Computed values

With r2SCAN+rVV10 with HSE06 band edges, we obtain for P on Se's site in monoclinic As2Se3 [P21/c] (on the 4e site with 2 As neighbours at a mean 2.41 Å) (remark: a charge may not be stable; this method missed its lab check) a transition level above valence band (+1/0) of 0.85 eV, a transition level below conduction band (+1/0) of 1.14 eV, a transition level above valence band (0/-1) of 0.89 eV and a transition level below conduction band (0/-1) of 1.10 eV. Calculations on an isolated neutral Mo–Lu atom pair (lowest potential curve found, separated-atom asymptote set to zero) with scalar-relativistic PBE0 (remark: not checked against measurements) yield an interaction energy (0.35 Å apart) of 9995.9 eV, an interaction energy (0.4 Å apart) of 6843.1 eV, an interaction energy (0.45 Å apart) of 4800.2 eV, an interaction energy (0.5 Å apart) of 3380.3 eV, an interaction energy (0.6 Å apart) of 1760.5 eV and an interaction energy (0.7 Å apart) of 993.7 eV. With RPBE on r2SCAN+rVV10 geometries, we obtain for a shorted capacitor of tetragonal (P4mm) BaTiO3 (001) between Co-ended CoAl(001) electrodes (16 cation planes thick, ending in TiO2 below and BaO above, CsCl-type CoAl strained to fit the film, abrupt single-domain model, polarized away from the top interface) (remark: the same calculation in HSE06 missed its lab check; sensitive to spin; carriers spilled into the film in r2SCAN+rVV10, so barriers and fields reflect a pinned band edge, not the interface) an electron barrier (interface that the polarization points away from) of 0.43 eV, an electron barrier (interface that the polarization points toward) of -0.15 eV, a hole barrier (interface that the polarization points away from) of 1.47 eV and a hole barrier (interface that the polarization points toward) of 2.04 eV. Calculations on the gas-phase ion-pair formation e⁻ + Rh(acac)2 → Rh(acac)⁺ + acac⁻ + e⁻ (acac: acetylacetonato) with r2SCAN-D4//ωB97X-D3(BJ) (remark: not checked against measurements) yield a thermochemical threshold energy at 0 K of 8.25 eV. With r2SCAN+rVV10, we obtain for the etch step (*Ge)(*GeH)(*Si)Si(OH) + HF(g) + H2O(g) → (*GeH)(*Si)SiF(OH) + *GeH + H2O(g) (HF breaking the Si-Ge back bond, with H2O as the proton's relay) on slab of Si0.5Ge0.5(100) with OH and H bonded to the Si and Ge atoms of each dimer, respectively, on alternating sides of the row (initial coordination shell of Si: O at 1.66 Å, Si at 2.36 Å, two Ge at 2.39 and 2.47 Å, rupture of the 2.39 Å bond, supercell area 1.22 nm²) (remark: not checked against measurements; one random arrangement of the alloy) a co-adsorption energy of both molecules before reaction (negative if bound) of -1.27 eV, a reaction energy (from the separated reactants to the separated products) of -0.77 eV, a reaction energy (from the separated reactants to the adsorbed products, before desorption) of -1.25 eV and a desorption energy of the gaseous product of 0.48 eV. Calculations on the band of the umbrella of SiH3 bonded to O (mixed with the Si-O stretch of O bonded to Hf and Si; antisymmetric Hf-O stretch of O bonded to Hf and Si; the higher in wavenumber of 2 such; one mode per cell) at the reacting site after the step Hf-O-H* + SiH3(NiPr2) → Hf-O-SiH3* + HNiPr2 (earlier: HfCl4 binds at O-H and loses Cl as HCl, then H2O replaces the grafted group's Cl with OH, releasing HCl (three times)) on α-cristobalite SiO2(101) with 4.9 single silanols per nm² (1.6 nm² cell) with r2SCAN+rVV10 (remark: not checked against measurements; the product may have lower forms) yield an infrared intensity (per cell, field normal to the surface) of 360 km/mol. With B3LYP-D4/C-PCM, we obtain for the third intermediate in the aqueous oxidation of the Ge-H bond of GeF3-H by HO2⁻ (3 further explicit waters, etchant at 1 mol/L, multistep oxidation; at this point: adduct) a Ge-H distance (bond to the leaving group) of 1.539 Å. With harmonic transition-state theory on rev-vdW-DF2, we obtain for SiH2I2* dissociation into SiHI2* and H* on the Si-terminated (112) surface of tetragonal MoSi2 with 12.1 preadsorbed O atoms per nm² (A = 1.24 nm²) (remark: this method missed its lab check on clean surfaces' barriers; the layer has a lower arrangement that the search missed; the surface itself rearranges; may include a further rebuilding of the surface) a log10 of the reaction probability per collision from the gas (300 °C, if the layer doesn't block it) of -7.4. Calculations on polar orthorhombic (Pca21) ZrO2 with Y on 12.5% of the cation sites and Mo on 6.25% of the cation sites (stress-free, one quasi-random Zr26Y4Mo2O64 cell, single domain, axis 1 the long one and 3 along the polarization as counted from fluorite) with r2SCAN meta-GGA (remark: not checked against measurements) yield a piezoelectric constant e33 of -1.93 C/m², a piezoelectric constant e31 of -2.64 C/m², a piezoelectric constant e32 of -2.13 C/m², a piezoelectric constant e15 of -0.36 C/m² and a piezoelectric constant e24 of 0.63 C/m². Calculations on the gas-phase dissociation MoCpH2 → MoH2 + Cp with CCSD(T)//ωB97X-D3(BJ) (remark: not checked against measurements) yield a bond dissociation energy at 0 K of 3.60 eV. Calculations on BH3 adsorbate on Si(111) with a complete Si–H termination layer (coverage 0.87 × 10¹⁴ cm⁻², molecular state) with rev-vdW-DF2//r2SCAN+rVV10 (remark: not checked against measurements) yield an adsorption energy (against half a free B2H6 molecule) of 0.23 eV. With r2SCAN on r2SCAN+rVV10 geometries, we obtain for a Hf atom (bonded to 4 F, and to N of the surface) of intact adsorbed HfF4 on clean (100)-oriented TiN surface (adsorption density 0.86 nm⁻²) a Bader charge of Hf (ground state) of 2.48 e, a Bader charge of Hf (with the core hole, counting its charge) of 2.31 e and an adsorbate's gain of Bader electrons with the core hole (which overstates the charge transfer) of 1.07.